First-principles data

Within transition-state theory on RPBE with PBEsol's prefactor, Cu/Rh(111) (single adatom, B step, triangular microfacet) (remark: the same calculation in r2SCAN+rVV10 missed its lab check on barriers) is found to have a step-edge diffusion hop rate per path along the lower side of the step at 25 °C of 140000 s⁻¹, a step-edge diffusion hop rate per path along the lower side of the step at 100 °C of 3.9e+06 s⁻¹, a step-edge diffusion hop rate per path along the lower side of the step at 250 °C of 1.8e+08 s⁻¹ and a step-edge diffusion hop rate per path along the lower side of the step at 400 °C of 1.5e+09 s⁻¹.

Within transition-state theory on RPBE with r2SCAN+rVV10's prefactor, a single Ag adatom at a B step (with a triangular microfacet) of Cu(111) (remark: the same calculation in r2SCAN+rVV10 missed its lab check on barriers) is found to have a step-edge diffusion hop rate per path along the lower side of the step at 25 °C of 1.2e+08 s⁻¹, a step-edge diffusion hop rate per path along the lower side of the step at 100 °C of 8.1e+08 s⁻¹, a step-edge diffusion hop rate per path along the lower side of the step at 250 °C of 7.2e+09 s⁻¹ and a step-edge diffusion hop rate per path along the lower side of the step at 400 °C of 2.4e+10 s⁻¹.

Within transition-state theory on r2SCAN+rVV10 with PBEsol's prefactor, a single W adatom at a B step (with a triangular microfacet) of Pt(111) (remark: this method missed its lab check on barriers; the adatom is metastable, as it's lower once it enters or rearranges the surface; the slab's magnetism may be an artefact; the prefactor is assumed, and may be tenfold off) is found to have a step-edge diffusion hop rate per path along the lower side of the step at 25 °C of 110 s⁻¹, a step-edge diffusion hop rate per path along the lower side of the step at 100 °C of 14000 s⁻¹, a step-edge diffusion hop rate per path along the lower side of the step at 250 °C of 3.9e+06 s⁻¹ and a step-edge diffusion hop rate per path along the lower side of the step at 400 °C of 8.5e+07 s⁻¹.

Within transition-state theory on r2SCAN+rVV10 with RPBE's prefactor, a lone Ru adatom at a square-microfaceted A step on Co(0001) (remark: this method missed its lab check on barriers) is found to have a step-edge diffusion hop rate per path along the lower side of the step at 25 °C of 4.1e+09 s⁻¹, a step-edge diffusion hop rate per path along the lower side of the step at 100 °C of 1.5e+10 s⁻¹ and a step-edge diffusion hop rate per path along the lower side of the step at 250 °C of 6.9e+10 s⁻¹.

Ru/Ir(111) (single adatom, B step, triangular microfacet) was studied in transition-state theory on r2SCAN+rVV10 (remark: this method missed its lab check on barriers; functionals disagree on its spin), where its step-edge diffusion hop rate per path along the lower side of the step at 25 °C equals 0.016 s⁻¹, its step-edge diffusion hop rate per path along the lower side of the step at 100 °C equals 11 s⁻¹, its step-edge diffusion hop rate per path along the lower side of the step at 250 °C equals 19000 s⁻¹ and its step-edge diffusion hop rate per path along the lower side of the step at 400 °C equals 1.2e+06 s⁻¹.

a single Mo adatom at a close-packed step on Mo(110) with 50% Mg in the edge row, at every other site was studied in transition-state theory on r2SCAN+rVV10 (remark: this method missed its lab check on barriers; the adatom is metastable, as it's lower once it enters or rearranges the surface; the slab's magnetism may be an artefact; the added element's arrangement is assumed), where its step-edge diffusion hop rate per path along the lower side of the step at 25 °C equals 9.9e-05 s⁻¹, its step-edge diffusion hop rate per path along the lower side of the step at 100 °C equals 0.18 s⁻¹, its step-edge diffusion hop rate per path along the lower side of the step at 250 °C equals 970 s⁻¹ and its step-edge diffusion hop rate per path along the lower side of the step at 400 °C equals 110000 s⁻¹.

a single Rh adatom at a B step (with a triangular microfacet) of Ru(0001) was studied in transition-state theory on r2SCAN+rVV10 with PBEsol's prefactor (remark: this method missed its lab check on barriers; the slab's magnetism may be an artefact), where its step-edge diffusion hop rate per path along the lower side of the step at 25 °C equals 640 s⁻¹, its step-edge diffusion hop rate per path along the lower side of the step at 100 °C equals 47000 s⁻¹, its step-edge diffusion hop rate per path along the lower side of the step at 250 °C equals 6.4e+06 s⁻¹ and its step-edge diffusion hop rate per path along the lower side of the step at 400 °C equals 9.6e+07 s⁻¹.

Within transition-state theory on r2SCAN+rVV10, a single Ir adatom at a close-packed step on the W(110) surface (remark: this method missed its lab check on barriers; the slab's magnetism may be an artefact) is found to have a step-edge diffusion hop rate per path along the lower side of the step at 25 °C of 0.50 s⁻¹, a step-edge diffusion hop rate per path along the lower side of the step at 100 °C of 170 s⁻¹, a step-edge diffusion hop rate per path along the lower side of the step at 250 °C of 140000 s⁻¹ and a step-edge diffusion hop rate per path along the lower side of the step at 400 °C of 5.4e+06 s⁻¹.